Simulation summary

germanium triphosphide (space group #166), (10-14) surface plane, 2 P termination above P | r2SCAN | P surface-atom displacement along the outward normal, referenced to the slab center -0.15 angstrom
LaCuGe2 (space group Cmcm), (131) surface, ending in Cu over Ge | r2SCAN | Cu surface-atom displacement along the outward normal, referenced to the slab center -0.46 angstrom
MoMn$_{2}$P$_{12}$ (space group #15), (20-1) surface plane, P termination above P, P and P | r2SCAN | P surface-atom displacement along the outward normal, referenced to the slab center -0.16 angstrom
MnTi2S6 (space group P-3m1), (0001) surface, ending in S over Ti, S, S and Mn | r2SCAN+rVV10 | S surface-atom displacement along the outward normal, referenced to the slab center 0.00 angstrom
ZnO2 (space group Pa-3), (110) surface, ending in O over Zn2O2 | r2SCAN | O surface-atom displacement along the outward normal, referenced to the slab center 0.03 angstrom
GaIrS (space group Pmn21), (110) surface, ending in GaS over Ir | r2SCAN | S surface-atom displacement along the outward normal, referenced to the slab center 0.19 angstrom | Ga surface-atom displacement along the outward normal, referenced to the slab center -0.27 angstrom
PuPd (space group #62), (100) surface plane, Pd termination above Pu | r2SCAN | Pd surface-atom displacement along the outward normal, referenced to the slab center -0.34 angstrom
ordered Hf$_{1.5}$Ti$_{0.5}$Sb (space group #71), (101) surface plane, half a plane of Hf termination above Sb | r2SCAN | Hf surface-atom displacement along the outward normal, referenced to the slab center -0.43 angstrom
TiW (space group #59), (001) surface plane, 2 Ti termination above TiW | r2SCAN | Ti surface-atom displacement along the outward normal, referenced to the slab center -0.12 angstrom
Sr$_{3}$ScSb$_{3}$ (space group #14), (100) surface plane, SrSb termination above Sr | r2SCAN+rVV10 | Sb surface-atom displacement along the outward normal, referenced to the slab center -0.10 angstrom | Sr surface-atom displacement along the outward normal, referenced to the slab center -0.24 angstrom
Nb$_{4}$V$_{2}$Si$_{5}$ (space group #72), (010) surface plane, half a plane of Si termination above NbSi | r2SCAN | Si surface-atom displacement along the outward normal, referenced to the slab center -0.22 angstrom
Ti$_{3}$C$_{2}$N (space group #71), (101) surface plane, TiC termination above TiN | r2SCAN | Ti surface-atom displacement along the outward normal, referenced to the slab center -0.15 angstrom | C surface-atom displacement along the outward normal, referenced to the slab center -0.01 angstrom